Computed values

Calculations on gallium(III) oxide (Ga2O3) (No. 148) with CHGNet 0.3.0 (machine-learned potential) yield a shear modulus (Hill average) of 62.04 GPa, a Young's modulus (Hill average) of 161.6 GPa, an elastic constant C11 of 284.5 GPa, an elastic constant C12 of 137.1 GPa, an elastic constant C13 of 67.12 GPa and an elastic constant C33 of 176.4 GPa. When Ga2O3 (β, C2/m) is measured, the shear modulus is 88 GPa (single crystal) and the Young's modulus is 261 GPa (single crystal, nanomechanical resonators).
With SevenNet-0 (machine-learned potential), we obtain for Na2Hf3Cl8 (No. 166) a shear modulus (Hill average) of 16.36 GPa, a Young's modulus (Hill average) of 43.13 GPa, an elastic constant C11 of 80.23 GPa, an elastic constant C12 of 40.05 GPa, an elastic constant C13 of 20.78 GPa and an elastic constant C33 of 50.29 GPa.
Calculations on MnFeCo3Ni3 (No. 99) with MEAM (force field) yield a shear modulus (Hill average) of 79.19 GPa, a Young's modulus (Hill average) of 208.6 GPa, an elastic constant C11 of 266.1 GPa, an elastic constant C12 of 151.2 GPa, an elastic constant C13 of 150.3 GPa and an elastic constant C33 of 272.7 GPa.
Calculations on wurtzite lithium bromide with DFT (PBEsol) yield a shear modulus (Hill average) of 6.06 GPa, a Young's modulus (Hill average) of 16.58 GPa, an elastic constant C11 of 29.08 GPa, an elastic constant C12 of 17.63 GPa and an elastic constant C13 of 16.23 GPa. In experiments on LiBr (NaCl structure, Fm-3m), the shear modulus is 15.02 GPa (polycrystal, 298 K, Voigt-Reuss-Hill average of single-crystal constants, from single-crystal elastic constants) and the Young's modulus is 37.67 GPa (polycrystal, 298 K, Voigt-Reuss-Hill average of single-crystal constants, from single-crystal elastic constants).